When the gas-phase dissociative electron attachment e⁻ + WF4 → WF3⁻ + F is calculated with ωB97M-V//ωB97X-D3(BJ) (remark: not checked against measurements), the thermochemical onset at 0 K is 4.25 eV.
When the gas-phase ion-pair formation e⁻ + CCl2Br2 → CCl2Br⁺ + Br⁻ + e⁻ is calculated with r2SCAN-D4//ωB97X-D3(BJ) (remark: not checked against measurements), the thermochemical onset at 0 K is 6.71 eV.
We ran B2GP-PLYP-D3(BJ)//ωB97X-D3(BJ) on the gas-phase dissociative ionization e⁻ + Te(OH)(OiPr) → Te(OiPr) + OH⁺ + 2 e⁻ (remark: not checked against measurements) and found that its thermochemical onset at 0 K is 15.73 eV.
When the gas-phase dissociative electron attachment e⁻ + ZnCl(StBu) → Zn(StBu)⁻ + Cl is calculated with B2GP-PLYP-D3(BJ)//ωB97X-D3(BJ) (remark: not checked against measurements), the thermochemical onset at 0 K is 2.80 eV.
We ran B2GP-PLYP-D3(BJ)//ωB97X-D3(BJ) on the gas-phase dissociative electron attachment e⁻ + Al(vinyl)3 → Al(vinyl)2⁻ + C2H3 (remark: not checked against measurements) and found that its thermochemical onset at 0 K is 2.87 eV.
We ran ωB97M-V//ωB97X-D3(BJ) on the gas-phase dissociative ionization e⁻ + AlH2(NEtMe) → AlH2⁺ + NEtMe + 2 e⁻ (remark: not checked against measurements) and found that its thermochemical onset at 0 K is 11.04 eV.
We ran r2SCAN-D4//ωB97X-D3(BJ) on the gas-phase dissociative ionization e⁻ + GaMe(dmae) → Ga(dmae)⁺ + CH3 + 2 e⁻ (dmae: 2-dimethylaminoethoxo) (remark: not checked against measurements) and found that its thermochemical onset at 0 K is 8.45 eV.
We ran B2GP-PLYP-D3(BJ)//ωB97X-D3(BJ) on the gas-phase dissociative ionization e⁻ + CoCp(CO)2 → Co(CO)2⁺ + Cp + 2 e⁻ (remark: not checked against measurements) and found that its thermochemical onset at 0 K is 11.57 eV.
We ran r2SCAN-D4//ωB97X-D3(BJ) on the gas-phase dissociative electron attachment e⁻ + Ni(OH)(Me-amd) → Ni(Me-amd)⁻ (rearranged) + OH (Me-amd: N,N'-dimethylacetamidinato) (remark: not checked against measurements; lacks the spin-orbit correction) and found that its thermochemical onset at 0 K is 3.56 eV.
When the gas-phase dissociative electron attachment e⁻ + Se(OH)(OEt) → Se(OH) + OEt⁻ is calculated with ωB97M-V//ωB97X-D3(BJ) (remark: not checked against measurements), the thermochemical onset at 0 K is 0.81 eV.
We ran r2SCAN-D4//ωB97X-D3(BJ) on the gas-phase dissociative ionization e⁻ + InCl3(NHMe2) → InCl3 + HNMe2⁺ + 2 e⁻ (remark: not checked against measurements) and found that its thermochemical onset at 0 K is 9.45 eV.
We ran CCSD(T)//ωB97X-D3(BJ) on the gas-phase ion-pair formation e⁻ + NEt3 → NEt2⁺ (rearranged) + C2H5⁻ + e⁻ (parent molecule: triethylamine) (remark: not checked against measurements) and found that its thermochemical onset at 0 K is 8.52 eV.
We ran ωB97M-V//ωB97X-D3(BJ) on the gas-phase ion-pair formation e⁻ + AlH(OiPr) → AlH⁻ + OiPr⁺ (rearranged) + e⁻ (remark: not checked against measurements) and found that its thermochemical onset at 0 K is 8.82 eV.
When dissociative electron ionisation of an isolated MoF5Cl molecule into MoF4Cl⁺, atomic fluorine and 2 outgoing electrons is calculated with PBE0-D3(BJ)//ωB97X-D3(BJ) (remark: not checked against measurements), the thermochemical onset at 0 K is 13.06 eV.
When dissociative electron attachment to gas-phase IrO yielding O⁻ and Ir is calculated with r2SCAN-D4//ωB97X-D3(BJ) (remark: not checked against measurements; includes a large, rough spin-orbit shift; a ground state's spin is unsure), the thermochemical onset at 0 K is 3.45 eV.
When the gas-phase dissociative ionization e⁻ + MnI(CO)3 → MnI(CO)2⁺ + CO + 2 e⁻ is calculated with B2GP-PLYP-D3(BJ)//ωB97X-D3(BJ) (remark: not checked against measurements; a ground state's spin is unsure), the thermochemical onset at 0 K is 8.40 eV.
When the reaction AlH(CF3)(g) + e⁻ → Al(CF3)⁻(g) + H(g) is calculated with CCSD(T)//ωB97X-D3(BJ) (remark: not checked against measurements), the thermochemical onset at 0 K is 1.15 eV.
We ran r2SCAN-D4//ωB97X-D3(BJ) on the gas-phase ion-pair formation e⁻ + SbCl2(NMe2) → SbCl2⁻ + NMe2⁺ + e⁻ (remark: not checked against measurements; a ground state's spin is unsure; the ion is taken intact, though it has a lower isomer) and found that its thermochemical onset at 0 K is 9.05 eV.
When the gas-phase dissociative electron attachment e⁻ + TiCl(NMe2) → TiCl⁻ + NMe2 is calculated with PBE0-D3(BJ)//ωB97X-D3(BJ) (remark: not checked against measurements), the thermochemical onset at 0 K is 2.49 eV.
We ran ωB97M-V//ωB97X-D3(BJ) on the gas-phase ion-pair formation e⁻ + SnMeBr → SnBr⁺ + CH3⁻ + e⁻ (remark: not checked against measurements) and found that its thermochemical onset at 0 K is 9.39 eV.
When the gas-phase dissociative electron attachment e⁻ + C5F12 → n-C4F9 + CF3⁻ (parent molecule: perfluoropentane) is calculated with PBE0-D3(BJ)//ωB97X-D3(BJ) (remark: not checked against measurements), the thermochemical onset at 0 K is 2.09 eV.
When the gas-phase dipolar dissociation e⁻ + SnF4(PH3) → SnF4⁻ + PH3⁺ + e⁻ is calculated with ωB97M-V//ωB97X-D3(BJ) (remark: not checked against measurements), the thermochemical onset at 0 K is 7.90 eV.
When the reaction Bi(SH)(g) + e⁻ → Bi⁺(g) + SH(g) + 2e⁻ is calculated with PBE0-D3(BJ)//ωB97X-D3(BJ) (remark: not checked against measurements; an atom's spin-orbit lowering may be too small), the thermochemical onset at 0 K is 9.71 eV.
When the electron-induced dipolar dissociation of gaseous WO2Cl2 into O⁻ and WOCl2⁺ is calculated with r2SCAN-D4//ωB97X-D3(BJ) (remark: not checked against measurements), the thermochemical onset at 0 K is 14.38 eV.
We ran PBE0-D3(BJ)//ωB97X-D3(BJ) on the gas-phase dissociative ionization e⁻ + InMe2(SiCl3) → InMe(SiCl3) + CH3⁺ + 2 e⁻ (remark: not checked against measurements) and found that its thermochemical onset at 0 K is 12.56 eV.
When the gas-phase ion-pair formation e⁻ + Rh(iPr-amd)(CO)2 → Rh(CO)2⁻ + iPr-amd⁺ (rearranged) + e⁻ (iPr-amd: N,N'-diisopropylacetamidinato) is calculated with ωB97M-V//ωB97X-D3(BJ) (remark: not checked against measurements), the thermochemical onset at 0 K is 7.64 eV.
When the dissociation of an isolated HfCl3(NCO) molecule into HfCl2(NCO) and Cl⁻ upon capture of a free electron is calculated with ωB97M-V//ωB97X-D3(BJ) (remark: not checked against measurements), the thermochemical onset at 0 K is 1.69 eV.
When the gas-phase dissociative electron attachment e⁻ + NbO(OMe)3 → NbO(OMe)2 + OCH3⁻ is calculated with r2SCAN-D4//ωB97X-D3(BJ) (remark: not checked against measurements), the thermochemical onset at 0 K is 3.09 eV.
We ran ωB97M-V//ωB97X-D3(BJ) on the gas-phase dissociative ionization e⁻ + MoCl2(NMe2) → MoCl(NMe2) + Cl⁺ + 2 e⁻ (remark: not checked against measurements) and found that its thermochemical onset at 0 K is 17.32 eV.
When the reaction ZrOCl(g) + e⁻ → ZrCl⁻(g) + O(g) is calculated with r2SCAN-D4//ωB97X-D3(BJ) (remark: not checked against measurements), the thermochemical onset at 0 K is 6.93 eV.
We ran B2GP-PLYP-D3(BJ)//ωB97X-D3(BJ) on the gas-phase electron-impact dissociative ionization Ga(NCO) + e⁻ → NCO⁺ + Ga + 2e⁻ (remark: not checked against measurements) and found that its thermochemical onset at 0 K is 16.49 eV.
When the electron-induced dipolar dissociation of gaseous Al(NH2)3 into Al(NH2)2⁺ and NH2⁻ is calculated with PBE0-D3(BJ)//ωB97X-D3(BJ) (remark: not checked against measurements), the thermochemical onset at 0 K is 10.55 eV.